| compound | case | method | remark | result |
|---|---|---|---|---|
| unsupported 6-cation-layer (001) slab cleaved from ferroelectric o-Hf0.5Zr0.5O2 (Pca21) | polar c axis, layer-by-layer Hf/Zr ordering, coverage of 2 H2O on each face with 1 H⁺ relocated from the positive to the negative face, both per 26 Å² | r2SCAN+rVV10 | not checked against measurements | mean bond length of OH bound to 2 cations (at the polarization's negative face) 2.19 Å; mean Bader charge of OH bound to 2 cations (at the polarization's negative face) -0.69 e; mean bond length of H2O bound to 1 cation (at the polarization's negative face) 2.28 Å; mean Bader charge of H2O bound to 1 cation (at the polarization's negative face) -0.02 e |
| a free-standing (111) film of 2 cation layers cut from polar orthorhombic (Pca21) HfO2 | polar axis c, with 1 × (OH⁻ added on the positive face and H⁺ added on the negative face) per 45 Å² cell | r2SCAN+rVV10 | not checked against measurements | mean bond length of OH bound to 2 cations (at the polarization's negative face) 2.19 Å; mean Bader charge of OH bound to 2 cations (at the polarization's negative face) -0.70 e |
| unsupported 5-cation-layer (111) slab cleaved from ferroelectric o-ZrO2 (Pca21) | polar along c, added OH⁻/H⁺ ion pairs at 1 per 46 Å² cell, anion on the positive face and cation on the negative | r2SCAN+rVV10 | not checked against measurements | mean bond length of OH bound to 2 cations (at the polarization's positive face) 2.27 Å; mean Bader charge of OH bound to 2 cations (at the polarization's positive face) -0.70 e |
| a free-standing (101) film of 6 cation layers cut from rutile (P42/mnm) TiO2 | 2×1 cell, with 3 H2O taken up on each face per 50 Å² cell | r2SCAN+rVV10 | not checked against measurements; sensitive to the arrangement of H | mean bond length of OH bound to 2 cations (at the face with the higher vacuum level) 2.01 Å; mean Bader charge of OH bound to 2 cations (at the face with the higher vacuum level) -0.63 e; mean bond length of H2O bound to 1 cation (at the face with the higher vacuum level) 2.19 Å; mean Bader charge of H2O bound to 1 cation (at the face with the higher vacuum level) 0.01 e |
| free-standing β-Ga2O3 (001) slab (C2/m phase) with 6 cation layers | indices based on a 12.2 × 3.0 × 5.8 Å unit cell, 2×1 supercell, coverage of 2 NH3 per 37 Å² on each side | r2SCAN+rVV10 | not checked against measurements; sensitive to the arrangement of H | mean bond length of OH bound to 2 cations (at the face with the lower vacuum level) 1.95 Å; mean Bader charge of OH bound to 2 cations (at the face with the lower vacuum level) -0.69 e |